DFT results

Crystal & Space group & Case & Method & Remark & Static dielectric constant & lab value \\
\hline
stishovite (SiO$_2$) & P4$_2$/mnm & +2.4% uniaxial deformation along [110] & r2SCAN & - & 12.0 & unstrained SiO2 (amorphous, vitreous silica): static permittivity 3.8 (293 K) \\
rock salt NaF & Fm$\bar{3}$m & - & PBE & - & 5.4 & static permittivity 5.07 (rock salt) \\
NaHF2 & R-3m & - & PBE+D4 & - & 4.8 & - \\
InP & - & - & PBEsol+D3(BJ) & doubtful & 14.2 & static permittivity 12.35 (cubic, constant stress) \\
ordered In$_{0.5}$Ga$_{0.5}$S & P$\bar{3}$m1 & +1.5% biaxial strain parallel to (0001), zero out-of-plane strain & PBE+D3(BJ) & doubtful & 9.6 & - \\
alpha-PbO2-type GeO2 & Pbcn & - & PBE & - & 15.3 & GeO2 (phase not stated): static permittivity 7.44 (in the basal plane, 298 K, infrared) \\
K$_2$TeO$_3$ & P$\bar{3}$ & (0001) in-plane biaxial strain of -1.5% & PBEsol & - & 7.0 & - \\
KYS2 & R-3m & -1.5% uniaxial strain along [1-100] & PBE & - & 12.3 & - \\
AlN & - & (0001) in-plane biaxial strain of +1% & r2SCAN & - & 8.4 & unstrained AlN (2H, P63mc): static permittivity 8.5 \\
corundum (Al$_2$O$_3$) & - & -3.6% biaxial strain parallel to (0001), zero out-of-plane strain & PBE & - & 9.2 & unstrained Al2O3 (R-3c): static permittivity 9.9 (ceramic, 99% alumina) \\
ordered Mg$_{0.5}$Zn$_{0.5}$Cl$_2$ & P2/m & - & PBE+D3(BJ) & - & 7.3 & - \\
ordered W$_{0.5}$Mo$_{0.5}$S$_2$ & Pm & - & PBE+D3(BJ) & - & 12.5 & - \\
LiNbO3-type LiTaO$_3$ & - & - & PBEsol & - & 40.4 & static permittivity 43 (298 K) \\
YAlO$_3$ & R$\bar{3}$c & - & PBEsol & - & 56.5 & YAlO3 (orthorhombic, Pnma): static permittivity 16 (at 1 MHz) \\
Cd$_2$MgSe$_3$ & I$\bar{4}$m2 & - & PBEsol & doubtful & 9.6 & - \\
diopside (CaMgSi$_2$O$_6$) & - & - & r2SCAN & - & 8.1 & static permittivity 10 (diopside) \\